Task: estimate the evGW0 from r²SCAN result for GeP2 in Pbam.
Answer: evGW0 direct band gap 2.15 eV

Q: What does DFT-r2SCAN give for ScAlSiO5 in Pnnm?
A: The theoretical density is 3.12 g/cm^3, the formation energy with respect to competing phases is 74 meV per atom and the cohesive energy of the solid is 6.64 eV/atom.